First-principles data

Ba3Cr2O8 (R-3m), +2.25% biaxial strain in the (10-10) plane
functional: SevenNet-0 (machine-learned potential)
strain energy: 3.261 meV atom⁻¹
average in-plane stress (tensile positive): 1.274 GPa

MnNiGa2 (P4/mmm, #123)
functional: MS-B86bl
remark: doubtful: it includes the strain energy of another functional's geometry
heat of formation: -0.32 eV per atom

MgFe2O4 (Imma)
functional: r²SCAN
polycrystalline transverse sound velocity: 4.245 km s⁻¹
θD^el: 647.5 K

TlGaF6 (R-3, #148), under biaxial strain of +3% in the (0001) plane
functional: GGA-PBEsol
strain energy: 1.637 meV atom⁻¹
average in-plane stress (tensile positive): 0.712 GPa

TiSeS4 (P2/m, #10), under biaxial strain of -3.6% in the (100) plane
functional: rev-vdW-DF2
cell volume per atom: 19.2 Å3/atom

CoNi2Pd (P4/mmm, #123), under biaxial strain of -1% in the (001) plane
functional: PBEsol+SOC
electronic DOS in a window of about ±0.2 eV centered on the Fermi energy: 1.106 states/eV per atom
largest local magnetic moment (spin contribution): 1.751 μ_B
largest single-atom μ_orb (magnitude): 0.078 μ_B

Cu3NiAl6 (Amm2, #38)
functional: GGA-PBEsol
heat of formation: -0.21 eV per atom

Ag2SnSbSe4 (P2/m, #10), under biaxial strain of -3.6% in the (001) plane, other dimensions fixed
functional: r²SCAN
theoretical band gap: 0.00 eV